[r²SCAN+rVV10] HgZn6O7 [P21]: energy of formation = -1.5 eV/atom
[DFT (r2SCAN)] Cs2H [P4_2/mnm, tetragonal]: bulk modulus = 4 GPa
[r²SCAN+rVV10] MoCrO6 [P2_1/c, monoclinic]: volume = 13 Å³/atom
[the study of a defect (r²SCAN, against HSE06's band edges)] AlSi29C29N [P31m, trigonal], C monovacancy: defect's formation energy in mid-gap, under the growth that favours it = 2.94 eV
[DFT (PBEsol)] Pt2IrZr [P4/mmm, tetragonal]: energy of formation = -0.9 eV/atom
[DFT (r2SCAN)] ZnMg2N2 [P6_3/mmc, hexagonal]: energy of formation = -0.7 eV/atom
[the study of doping limits (r²SCAN+rVV10, against HSE06's band edges)] MoGaTe2S [R3m, rhombohedral]: p-type doping limit above the valence-band top = -0.67 eV
[DFT (r2SCAN)] Heusler Ni2LiGe: energy of formation = -0.3 eV/atom